First-principles data

Q: What does r²SCAN give for B_Si in quartz (SiO2) (P3_221) (spin state with total moment 2 μB for defect charge +1 and 1 μB for defect charge 0, metastable form of the defect at charge 0) (remark: the same atoms are lower as another defect; one charge would lose its carrier to a band; such values missed their lab check)?
A: The effective phonon frequency ħΩ for charge state +1 in the +1/0 configuration coordinate diagram is 18 meV, the Franck–Condon energy E_FC in final charge state 0, from the ground-state geometry of initial charge state +1 is 0.64 eV, the Huang–Rhys factor S for relaxation in charge state 0 from the geometry of charge state +1 is 15, the effective phonon frequency ħΩ for charge state 0 in the +1/0 configuration coordinate diagram is 26 meV and the photoluminescence linewidth at 0 K for recombination of a conduction-band electron with the defect in charge state +1 is 0.53 eV.

Task: estimate the transition-state theory on rev-vdW-DF2//r²SCAN+rVV10 (no better than guessing on published processes) result for the initial uptake of (cyclopentadienyl)indium with no inhibitor on clean Mo(110) surface versus an a-Al2O3 surface with 7.2 OH groups per nm² (precursor partial pressure 10 Pa) (remark: this method missed its lab check on sticking probabilities; first steps on ideal surfaces, not a film's selectivity; one patch of a glass that a learned potential made; the slab has a lower form; this approach missed its lab check on selectivity; uptake on Mo(110) may be too high).
Answer: log10 of the relative uptake rate on Mo(110) versus Al2O3 at 150 °C 2.8, log10 of the relative uptake rate on Mo(110) versus Al2O3 at 250 °C 3.0 and log10 of the relative uptake rate on Mo(110) versus Al2O3 at 350 °C 3.1

Q: What does r²SCAN give for a vacancy of N in Si2N2O (Cmc21) (net spin 0 μB at charge -1 and 1 μB at charge -2) (remark: such values missed their lab check)?
A: The Franck–Condon energy E_FC in final charge state -1, from the ground-state geometry of initial charge state -2 is 0.95 eV, the Huang–Rhys factor S for relaxation in charge state -1 from the geometry of charge state -2 is 16, the effective phonon frequency ħΩ for charge state -1 in the -1/-2 configuration coordinate diagram is 50 meV, the Franck–Condon energy E_FC in final charge state -2, from the ground-state geometry of initial charge state -1 is 0.88 eV, the Huang–Rhys factor S for relaxation in charge state -2 from the geometry of charge state -1 is 15 and the effective phonon frequency ħΩ for charge state -2 in the -1/-2 configuration coordinate diagram is 50 meV.

Q: What does rev-vdW-DF2 give for the reaction Ti(CH3CH(CH3)O)(CH3C(CH3)O)* → Ti(CH3CH(CH3)O)* + CH3C(CH3)O* on N/Ti-terminated TiN(100) (remark: this method missed its lab check)?
A: The E_TS − E_IS, with the adsorbed reactant as initial state is 2.58 eV.